Calculated properties

1. rhombohedral Pd₃In₂Ge (R3̄m): SevenNet-0 (machine-learned potential) lowest optical-branch frequency at the BZ center (negative for an imaginary mode) -55.11 1/cm
2. rhombohedral ordered GaTe₀.₅S₀.₅ (R3̄m): PET-MAD-S 1.6 (machine-learned potential) lowest optical-branch frequency at the BZ center (negative for an imaginary mode) 14.95 1/cm
3. tetragonal ordered AlAs₀.₅Sb₀.₅ (P4̄m2), +1% biaxial strain in the (001) plane: PBE lowest optical-branch frequency at the BZ center (negative for an imaginary mode) 79.61 1/cm
4. CsN2 (I4/mmm), on the lattice of CsO2: PBEsol lowest optical-branch frequency at the BZ center (negative for an imaginary mode) 202.0 1/cm
5. orthorhombic Sn₂SiGeO₈ (Cmmm): rigid-ion Morse (force field) lowest optical-branch frequency at the BZ center (negative for an imaginary mode) 54.15 1/cm
6. orthorhombic Zn₃CaO₄ (Amm2): PBE lowest optical-branch frequency at the BZ center (negative for an imaginary mode) 54.39 1/cm
7. cubic MoLaMgRbO₆ (F4̄3m): PET-OMat-S+D3(BJ) (machine-learned potential) lowest optical-branch frequency at the BZ center (negative for an imaginary mode) -169.7 1/cm
8. KMgH3 (Pm-3m): PBEsol lowest optical-branch frequency at the BZ center (negative for an imaginary mode) 189.7 1/cm
9. cubic YLi₃Br₆ (Fm3̄m): MACE-MPA-0 (machine-learned potential) lowest optical-branch frequency at the BZ center (negative for an imaginary mode) -189.3 1/cm
10. hexagonal ReC₂ (P6₃/mmc): PET-OMat-S (machine-learned potential) lowest optical-branch frequency at the BZ center (negative for an imaginary mode) -88.51 1/cm
11. orthorhombic WTa (Cmmm), +2.4% biaxial strain in the (001) plane: PBE lowest optical-branch frequency at the BZ center (negative for an imaginary mode) 141.2 1/cm
12. monoclinic NiMnPd₂O₄ (P2/m): SevenNet-0 (machine-learned potential) lowest optical-branch frequency at the BZ center (negative for an imaginary mode) -107.9 1/cm
13. cubic YSc₃N (Pm3̄m): MACE-MPA-0 (machine-learned potential) lowest optical-branch frequency at the BZ center (negative for an imaginary mode) -114.6 1/cm
14. cubic Sc₂IrLi (Fm3̄m): PBEsol lowest optical-branch frequency at the BZ center (negative for an imaginary mode) 152.9 1/cm
15. orthorhombic ordered Ge₀.₃₇₅Si₀.₆₂₅ (Pmm2), +3% biaxial strain in the (001) plane, other dimensions held: GFN1-xTB (tight binding) lowest optical-branch frequency at the BZ center (negative for an imaginary mode) 74.72 1/cm
16. rhombohedral KSe₃Cl (R3m): LDA lowest optical-branch frequency at the BZ center (negative for an imaginary mode) -36.34 1/cm
17. ZrTe2 (P-3m1), +1.5% biaxial strain in the (0001) plane: PBE+D3(BJ) lowest optical-branch frequency at the BZ center (negative for an imaginary mode) 101.0 1/cm
18. orthorhombic ordered Sn₀.₇₅Si₀.₂₅O₂ (Cmmm): PBE lowest optical-branch frequency at the BZ center (negative for an imaginary mode) 123.5 1/cm
19. tetragonal AgI (P4/nmm): SevenNet-0+D3(BJ) (machine-learned potential) lowest optical-branch frequency at the BZ center (negative for an imaginary mode) 25.54 1/cm
20. Ba2HfNbO6 (P4/mmm): MACE-MPA-0 (machine-learned potential) lowest optical-branch frequency at the BZ center (negative for an imaginary mode) 76.13 1/cm
21. CdZn3S3Se (Cm), -0.8% biaxial strain in the (001) plane: r²SCAN lowest optical-branch frequency at the BZ center (negative for an imaginary mode) 50.62 1/cm, mean clamped-ion dielectric constant 5.628, mean long-wavelength refractive index 2.373
22. trigonal ScBN₂ (P3m1), on the lattice of AlBN2: PBEsol lowest optical-branch frequency at the BZ center (negative for an imaginary mode) 193.8 1/cm, mean clamped-ion dielectric constant 8.586
23. monoclinic FeRuTe₄ (P2/m), +1% uniaxial strain along [010]: LDA lowest optical-branch frequency at the BZ center (negative for an imaginary mode) 109.2 1/cm
24. rhombohedral ScSb₃Se₄Te₂ (R3m): PET-OMat-S+D3(BJ) (machine-learned potential) lowest optical-branch frequency at the BZ center (negative for an imaginary mode) 21.50 1/cm
25. InGaAl2Sb4 (Cm): PET-MAD-S 1.6 (machine-learned potential) lowest optical-branch frequency at the BZ center (negative for an imaginary mode) 39.39 1/cm
26. rhombohedral SnBi₂CaO₆ (R3̄): SevenNet-l3i5 (machine-learned potential) lowest optical-branch frequency at the BZ center (negative for an imaginary mode) 93.66 1/cm
27. wurtzite InP (P63mc), +1% biaxial strain in the (0001) plane: Vashishta (force field) lowest optical-branch frequency at the BZ center (negative for an imaginary mode) 79.83 1/cm
28. tetragonal BaTiO3 (P4mm), at 2 GPa: PBEsol lowest optical-branch frequency at the BZ center (negative for an imaginary mode) -105.7 1/cm
29. rhombohedral CdGeTi₂O₆ (R3), on the lattice of MgGeTi2O6: PBE lowest optical-branch frequency at the BZ center (negative for an imaginary mode) 117.8 1/cm
30. rock-salt CsI, -1.5% biaxial strain in the (001) plane: r²SCAN lowest optical-branch frequency at the BZ center (negative for an imaginary mode) 59.52 1/cm
31. rhombohedral Pt₂NaS₃ (R3̄m): PBEsol lowest optical-branch frequency at the BZ center (negative for an imaginary mode) 65.71 1/cm
32. trigonal AlGaCu₂O₄ (P3̄m1): MACE-MPA-0 (machine-learned potential) lowest optical-branch frequency at the BZ center (negative for an imaginary mode) 62.42 1/cm